Calculations on Mo2Co5Ir (Amm2) with SevenNet-l3i5 (machine-learned potential) yield a lowest optical phonon at the zone centre (negative if imaginary) of 66.26 cm⁻¹.

Calculations on Sn5C4O (R-3m) with GGA-PBEsol yield a lowest optical phonon at the zone centre (negative if imaginary) of -64.59 cm⁻¹.

With MACE-MPA-0 (machine-learned potential), we obtain for Cd3Hg2ZnTe6 (P3m1) a lowest optical phonon at the zone centre (negative if imaginary) of 16.54 cm⁻¹.

With GGA-PBEsol, we obtain for Li2CsICl2 (I-42m) a lowest optical phonon at the zone centre (negative if imaginary) of 35.40 cm⁻¹, a mean electronic relative permittivity of 3.017, a long-wavelength refractive index (mean over directions) of 1.737 and a birefringence (extraordinary less ordinary index) of -0.001.